transition-state theory on rev-vdW-DF2//r2SCAN+rVV10 predicts that the etch step (*Si)CF3 + HF(g) → *SiF + CHF3(g) (HF breaking the last C-Si back bond; once the site has reacted with 2 F2; C in place of the reacting Si atom) on dimerized Si(100)-(2×1) with one terminal Si-F bond per dimer atom (1.18 nm² cell) (remark: r2SCAN+rVV10 missed its lab check on barriers) has a log10 of the reaction rate per free site in s⁻¹ from the gas phase at 1 Torr and 25 °C of -20.6, a log10 of the reaction rate per free site in s⁻¹ from the gas phase at 1 Torr and 250 °C of -10.3, a log10 of the reaction rate per free site in s⁻¹ from the gas phase at 1 Torr and 600 °C of -4.8, a log₁₀ of the surface reaction rate constant k (s⁻¹) from the adsorbed state at 25 °C of -15.4, a log₁₀ of the surface reaction rate constant k (s⁻¹) from the adsorbed state at 250 °C of -3.3 and a log₁₀ of the surface reaction rate constant k (s⁻¹) from the adsorbed state at 600 °C of 3.0.